DFT results

| compound | space group | theory | result |
|---|---|---|---|
| Au6 Ba2 Bi1 Si1 | R-3m, #166 | r2SCAN meta-GGA | Ba 5p PDOS per atom integrated over occupied states 6.0; DOS-weighted average of E − E_F over occupied Ba 5p states -14.29 eV; Au 5d PDOS per atom integrated over occupied states 9.7; DOS-weighted average of E − E_F over occupied Au 5d states -4.75 eV; Si 3p PDOS per atom integrated over occupied states 3.3; DOS-weighted average of E − E_F over occupied Si 3p states -4.39 eV |
| Bi2 Cd1 Sr1 | I4/mmm, #139 | r2SCAN+rVV10 | Cd 4d PDOS per atom integrated over occupied states 10; DOS-weighted average of E − E_F over occupied Cd 4d states -9.47 eV; Bi 6s PDOS per atom integrated over occupied states 1.9; DOS-weighted average of E − E_F over occupied Bi 6s states -10.88 eV; Bi 6p PDOS per atom integrated over occupied states 4.1; DOS-weighted average of E − E_F over occupied Bi 6p states -2.30 eV |
| Pt1 Si3 Zr1 | P2/m, #10 | r2SCAN meta-GGA | Zr 4d PDOS per atom integrated over occupied states 3.2; DOS-weighted average of E − E_F over occupied Zr 4d states -2.74 eV; Pt 5d PDOS per atom integrated over occupied states 8.9; DOS-weighted average of E − E_F over occupied Pt 5d states -5.46 eV; Si 3p PDOS per atom integrated over occupied states 2.9; DOS-weighted average of E − E_F over occupied Si 3p states -4.76 eV |
| B1 La6 N3 O6 | Cmcm, #63 | r2SCAN meta-GGA | La 5d PDOS per atom integrated over occupied states 1.2; occupied La 5d band center relative to the valence band maximum -2.74 eV; La 4f PDOS per atom integrated over occupied states 0.2; occupied La 4f band center relative to the valence band maximum -1.95 eV; B 2p PDOS per atom integrated over occupied states 1.2; occupied B 2p band center relative to the valence band maximum -3.49 eV |
| Ba1 O9 V4 | P2/c, #13 | r2SCAN+U | Ba 5p PDOS per atom integrated over occupied states 5.9; occupied Ba 5p band center relative to the valence band maximum -12.08 eV; V 3d PDOS per atom integrated over occupied states 3.0; occupied V 3d band center relative to the valence band maximum -3.75 eV; O 2p PDOS per atom integrated over occupied states 4.9; occupied O 2p band center relative to the valence band maximum -4.12 eV |
| Ag3 Ge1 O4 | P-43n, #218 | r2SCAN meta-GGA | Ag 4d PDOS per atom integrated over occupied states 9.7; DOS-weighted average of E − E_F over occupied Ag 4d states -2.81 eV; Ge 4s PDOS per atom integrated over occupied states 0.5; DOS-weighted average of E − E_F over occupied Ge 4s states -8.07 eV; Ge 4p PDOS per atom integrated over occupied states 1.0; DOS-weighted average of E − E_F over occupied Ge 4p states -5.22 eV |
| HoYNBr3 | C2/m | r2SCAN+rVV10 | Br 4p PDOS per atom integrated over occupied states 5.3; occupied Br 4p band center relative to the valence band maximum -2.60 eV |
| Cu1 La1 Si1 | P-6m2, #187 | r2SCAN meta-GGA | La 5d PDOS per atom integrated over occupied states 2.1; DOS-weighted average of E − E_F over occupied La 5d states -2.40 eV; La 4f PDOS per atom integrated over occupied states 0.2; DOS-weighted average of E − E_F over occupied La 4f states -1.68 eV; Cu 3d PDOS per atom integrated over occupied states 9.7; DOS-weighted average of E − E_F over occupied Cu 3d states -3.41 eV |
| Co3 La8 Ru1 | Cm, #8 | r2SCAN meta-GGA | Ru 4d PDOS per atom integrated over occupied states 7.4; DOS-weighted average of E − E_F over occupied Ru 4d states -2.52 eV |
| Al1 Bi1 O6 Sb1 | P-31c, #163 | r2SCAN meta-GGA | Sb 5s PDOS per atom integrated over occupied states 0.7; DOS-weighted average of E − E_F over occupied Sb 5s states -8.47 eV; Sb 5p PDOS per atom integrated over occupied states 1.1; DOS-weighted average of E − E_F over occupied Sb 5p states -5.22 eV; O 2p PDOS per atom integrated over occupied states 5.0; DOS-weighted average of E − E_F over occupied O 2p states -3.25 eV |
| Cr1 O7 Rb1 V2 | P2/c, #13 | r2SCAN+U | O 2p PDOS per atom integrated over occupied states 4.8; occupied O 2p band center relative to the valence band maximum -3.28 eV |
| Bi2 Mg1 Pt2 Zr1 | I-42d, #122 | r2SCAN meta-GGA | Zr 4d PDOS per atom integrated over occupied states 2.9; DOS-weighted average of E − E_F over occupied Zr 4d states -2.86 eV; Pt 5d PDOS per atom integrated over occupied states 9.1; DOS-weighted average of E − E_F over occupied Pt 5d states -4.05 eV; Bi 6s PDOS per atom integrated over occupied states 1.8; DOS-weighted average of E − E_F over occupied Bi 6s states -11.78 eV |
| Ag1 O8 P2 Pu1 | P-1, #2 | r2SCAN+U | Ag 4d PDOS per atom integrated over occupied states 9.4; occupied Ag 4d band center relative to the valence band maximum -2.91 eV; Pu 6d PDOS per atom integrated over occupied states 1.3; occupied Pu 6d band center relative to the valence band maximum -4.41 eV; Pu 5f PDOS per atom integrated over occupied states 4.7; occupied Pu 5f band center relative to the valence band maximum -1.75 eV |
| La5 O12 Ti2 | C2/m, #12 | r2SCAN meta-GGA | La 5d PDOS per atom integrated over occupied states 1.1; DOS-weighted average of E − E_F over occupied La 5d states -1.89 eV; La 4f PDOS per atom integrated over occupied states 0.2; DOS-weighted average of E − E_F over occupied La 4f states -0.95 eV; Ti 3d PDOS per atom integrated over occupied states 1.9; DOS-weighted average of E − E_F over occupied Ti 3d states -2.77 eV |
| Ca1 Ga1 In3 Ir1 | Pmma, #51 | r2SCAN meta-GGA | Ir 5d PDOS per atom integrated over occupied states 8.2; DOS-weighted average of E − E_F over occupied Ir 5d states -2.88 eV; In 5s PDOS per atom integrated over occupied states 1.1; DOS-weighted average of E − E_F over occupied In 5s states -5.95 eV; In 5p PDOS per atom integrated over occupied states 2.2; DOS-weighted average of E − E_F over occupied In 5p states -3.31 eV |
| Br8 In5 Mn1 | R3m, #160 | r2SCAN+U+rVV10 | Mn 3d PDOS per atom integrated over occupied states 5.2; occupied Mn 3d band center relative to the valence band maximum -3.95 eV; In 5s PDOS per atom integrated over occupied states 1.8; occupied In 5s band center relative to the valence band maximum -2.86 eV; In 5p PDOS per atom integrated over occupied states 0.9; Br 4p PDOS per atom integrated over occupied states 5.4 |